vdW-DF2 predicts that InMgPd₆ (P4/mmm, No. 123) has a calculated band gap E_g of 0.00 eV.
MACE-MPA-0+D3(BJ) (machine-learned potential) gives HgSSeZn (P3m1, No. 156) (-4.5% (101̄0) biaxial strain) (remark: without LO-TO splitting) a top zone-centre optical mode of 311 cm^-1.
GLLB-SC predicts that a free-standing 2D crystal of Hf₂S₃Se has an electron effective mass m* of 0.44 mₑ.
rVV10 gives C₁₀H₉BrN₂O (P1̄, No. 2) a lowest optical-branch frequency at the BZ center (negative for an imaginary mode) of 33.53 cm^-1.
HISS gives C34H44 (P-1) (remark: doubtful) a harmonic mean of the directional hole effective masses of 7.180 mₑ.
hybrid DFT (HSE06) predicts that CuPS₃ (P4₂/mnm, No. 136) has a cell volume per atom of 21.9 Å3/atom.
hybrid DFT (HSE06) gives TaSn3Se8 (P3m1) a calculated band gap E_g of 0.00 eV.
DFT (PBEsol) gives Au₂MoNb₂ (I4/mmm, No. 139) a cell volume per atom of 16.7 Å3/atom.
SevenNet-l3i5 (machine-learned potential) gives CNNbTa (C2, No. 5) an isotropic aggregate V_S of 3.120 km s⁻¹ and a θ_D from elastic constants of 465.7 K.
DFT (PBEsol) gives LiPbCoH6 (P3m1) a density ρ of 5.498 g/cm3, an average nearest-neighbor distance of 1.661 Å, an a of 4.504 Å, a c of 4.799 Å and a mean distance d_avg of the 9 nearest atoms from the Li site of 2.165 Å.
PET-OMat-S (machine-learned potential) predicts that Al₄AsPSb₂ (I4̄2m, No. 121) (remark: without LO-TO splitting) has a top zone-centre optical mode of 385 cm^-1.
vdW-DF3-opt2 gives Au₂Nb (P6/mmm, No. 191) (-3% (112̄0) biaxial strain) (remark: doubtful) an average v_F of 5.601 10⁵ m/s.
DFT (r2SCAN) gives IrNi2Cu2Al5 (P4mm) a cell volume per atom of 12.5 Å3/atom.
DFT (PBEsol) predicts that Ag₂Pd₃ (P4/mmm, No. 123) (+2% biaxial (001) strain at constant perpendicular cell length) has an electronic density of states near the Fermi level (within about 0.2 eV) of 0.873 states/eV per atom, a strain energy of 12.68 meV per atom and an average in-plane stress (σ_xx + σ_yy)/2 (tensile > 0) of 6.137 GPa.
DFT (r2SCAN) gives Al₅Co₄Ru (P4/mmm, No. 123) a cell volume per atom of 11.7 Å3/atom.
DFT (PBEsol) gives lanthanum gallium oxide (LaGaO₃) (Imma, No. 74) a θ_D from elastic constants of 461.1 K.